Simulation summary

We ran GGA-PBEsol on K2ZnF4 (I4/mmm, #139) and found that its E_form is -2.62 eV per atom. When MgCuInTeS2 (Cm, #8) is calculated with GGA-PBEsol, the longitudinal sound velocity vl (polycrystalline) is 4.351 km/s, the transverse sound velocity vt of the polycrystalline aggregate is 2.090 km/s and the Debye temperature ΘD from the average sound velocity is 241.7 K. When stannite Ag2ZnSnS4 is calculated with r2SCAN+rVV10, the V/N is 22.6 Å³/atom. When C40 CrSi2 (P6222) (-3.6% uniaxial strain along [0001]) is calculated with r²SCAN, the calculated energy gap is 0.54 eV. In the lab, unstrained CrSi2 (C40, P6222) shows a band gap of 0.35 eV (single crystal). We ran PET-MAD-S 1.6 (machine-learned potential) on NbRh2Al (Fm-3m, #225) and found that its minimum optical phonon frequency ω_min at the Γ point (imaginary modes negative) is -47.84 cm^-1. We ran HSE on Zn3Ag (Cmmm, #65) and found that its density of electronic states g(E) within roughly 0.2 eV on either side of the Fermi level is 0.203 states/eV per atom and its average Fermi velocity is 12.57 10⁵ m/s. We ran DFT-LDA on TaGaSeCl4 (C2, #5) and found that its V/N is 23.3 Å³/atom. We ran r²SCAN on WH (P63/mmc, #194) ((0001) biaxial strain, ε = -3%) and found that its density of electronic states g(E) within roughly 0.2 eV on either side of the Fermi level is 0.351 states/eV per atom, its average Fermi velocity is 5.108 10⁵ m/s, its strain energy per atom is 30.95 meV atom⁻¹ and its average in-plane stress (tensile positive) is -19.72 GPa. When Sc2Te2Se (Cc, #9) (applied [010]–[001] shear of +1.5%) is calculated with r²SCAN, the minimum optical phonon frequency ω_min at the Γ point (imaginary modes negative) is 60.06 cm^-1. We ran GGA-PBEsol on NiSi2 (Fm-3m) and found that its density of electronic states g(E) within roughly 0.4 eV on either side of the Fermi level is 0.276 states/eV per atom. When InSeH (P1, #1) is calculated with rVV10, the calculated density is 4.307 g/cm^3, the avg. NN distance rNN is 2.048 Å, the unit-cell edge length a is 4.095 Å, the unit-cell edge length b is 4.099 Å, the lattice parameter c is 10.32 Å and the mean In-site bond distance (CN = 4) is 2.731 Å. We ran r²SCAN on K2NaLiZn2Se4 (C222) and found that its E_form is -1.15 eV per atom.